{"compound": "orthorhombic CGe3Si4", "space_group": "Pmm2", "method": "DFT (PBEsol)", "N(E) within ~0.4 eV of E_F [states/eV per atom]": 0.107}
{"compound": "monoclinic scandium digermanide", "space_group": "C2/c", "system": "aluminum substitutional on germanium (site 2 of 3), 1 in 32", "method": "DFT (LDA)", "N(E) within ~0.4 eV of E_F [states/eV per atom]": 0.426}
{"compound": "tetragonal Au4RuSc5", "space_group": "P4/mmm", "method": "hybrid DFT (HSE06)", "N(E) within ~0.4 eV of E_F [states/eV per atom]": 0.473}
{"compound": "orthorhombic GeLaPd2", "space_group": "Pnma", "system": "copper substitutional on palladium, 1 in 16", "method": "GAM", "N(E) within ~0.4 eV of E_F [states/eV per atom]": 0.511}
{"compound": "tetragonal Mo2Nb3", "space_group": "I4/mmm", "system": "neutral vacant molybdenum site, 25-atom cell", "method": "SG4", "N(E) within ~0.4 eV of E_F [states/eV per atom]": 0.855}
{"compound": "orthorhombic La4SbSe3", "space_group": "Pmmm", "method": "N12", "N(E) within ~0.4 eV of E_F [states/eV per atom]": 0.906}
{"compound": "tetragonal AsGe2La4", "space_group": "I-42d", "system": "gallium substitutional on germanium, 1 in 8", "method": "DFT (PBEsol)", "N(E) within ~0.4 eV of E_F [states/eV per atom]": 0.725}
{"compound": "BaIrF6", "space_group": "R-3m", "system": "K substituting for Ba, 1 in 8", "method": "DFT (PBEsol)", "N(E) within ~0.4 eV of E_F [states/eV per atom]": 0.615, "spin polarisation near the Fermi level [%]": -65.30, "net spin magnetization integrated over the cell [μB]": 9, "largest on-site spin moment [μB]": 0.650}